AuBi2Sb in R-3m, neutral V_Bi center, 28-atom cell by r2SCAN → avg. 1NN radial relaxation around the defect (+ outward, − inward) -0.863 Å, displacement d_max of the most displaced host atom 1.118 Å
FeCoNi4 in Pmm2, neutral Ni-on-Fe antisite, 36-atom cell by r2SCAN → avg. 1NN radial relaxation around the defect (+ outward, − inward) -0.011 Å, displacement d_max of the most displaced host atom 0.030 Å
Hf4Cr2CN5 in P-3m1, neutral V_N center (next to 6 Cr), 48-atom cell by PBEsol → avg. 1NN radial relaxation around the defect (+ outward, − inward) 0.068 Å, displacement d_max of the most displaced host atom 0.073 Å
PdAu3In3Sn3 in P3m1, neutral In vacancy (next to 1 Au, 3 Pd and 6 Sn), 30-atom cell by r2SCAN → avg. 1NN radial relaxation around the defect (+ outward, − inward) -0.054 Å, displacement d_max of the most displaced host atom 0.132 Å